Computed values

compound; symmetry; system; functional; modulus of rigidity [GPa]; Young's modulus [GPa]
TiVSe2; P-3m1; -; r2SCAN meta-GGA; 51; 128
Ti2B2N; R-3m; spin-paired calculation; DFT (PBE); 225; 524
TlUO3; Fd-3m; -; r2SCAN meta-GGA; 44; 115
Ti2AlB6; P6/mmm; -; DFT (PBE); 174.5; 416